Simulation summary

[Ce(C4H4O6)(H2O)6]²⁺ complex in water, square antiprismatic, singlet, ligand bound by 1 alcohol O and 1 carboxyl O, protonated at alcohol O and carboxyl O; ligand, in any protonation state: L-tartrate by ωB97M-V/SMD//B3LYP-D4 with no outer waters -> intrinsic atomic orbital partial charge on cerium 1.47 e, intrinsic atomic orbital charge on the L-tartrate ligand -0.73 e, average IAO charge per water ligand 0.21 e, q_IAO(most positive H) 0.438 e
[Ce(C4H4O6)(H2O)6]+ in water, dodecahedral, doublet, ligand bound by 2 carboxyl O, protonated at alcohol O ×2; ligand, in any protonation state: L-tartrate by ωB97M-V/SMD//B3LYP-D4 with no outer waters -> intrinsic atomic orbital partial charge on cerium 1.48 e, intrinsic atomic orbital charge on the L-tartrate ligand -1.35 e, average IAO charge per water ligand 0.14 e, q_IAO(most positive H) 0.430 e, atomic spin population of cerium 1.01
[Ce(C3H3O4)(H2O)7]²⁺ complex in water, capped square antiprismatic, doublet, ligand bound by 2 carboxyl O, protonated at carboxyl O; ligand, in any protonation state: malonate by ωB97M-V/SMD//B3LYP-D4 with no outer waters -> intrinsic atomic orbital partial charge on cerium 1.49 e, intrinsic atomic orbital charge on the malonate ligand -0.65 e, average IAO charge per water ligand 0.17 e, q_IAO(most positive H) 0.429 e, atomic spin population of cerium 1.01
[Ce(C3H3O4)(OH)(H2O)6]²⁺ complex in water, square antiprismatic, singlet, ligand bound by 1 carboxyl O, protonated at carboxyl O; ligand, in any protonation state: malonate by ωB97M-V/SMD//B3LYP-D4 with no outer waters -> intrinsic atomic orbital partial charge on cerium 1.45 e, intrinsic atomic orbital charge on the malonate ligand -0.42 e, average IAO charge per water ligand 0.19 e, IAO partial charge of the OH ligand -0.17 e, q_IAO(most positive H) 0.436 e
[CeBr(H2O)8]²⁺ complex in water, tricapped trigonal prismatic, doublet by ωB97M-V/SMD//B3LYP-D4 with no outer waters -> intrinsic atomic orbital partial charge on cerium 1.41 e, Br ligand charge (IAO) -0.68 e, average IAO charge per water ligand 0.16 e, q_IAO(most positive H) 0.428 e, atomic spin population of cerium 1.01